Q: What does DFT-r2SCAN give for hexagonal La4InGaN2 (space group P-6m2, No. 187)?
A: The elastic constant C33 is 103.8 GPa, the elastic constant C44 is 18.69 GPa, the Poisson's ratio (Hill average) is 0.412, the longitudinal speed of sound in a polycrystal is 3.539 km/s, the transverse speed of sound in a polycrystal is 1.367 km/s and the elastic Debye temperature is 157.6 K.

Q: What does mBEEF give for triclinic C11H24Cl6In2Te2 (space group P-1, No. 2) (remark: doubtful: it includes the strain energy of another functional's geometry)?
A: The formation energy is -0.37 eV per atom.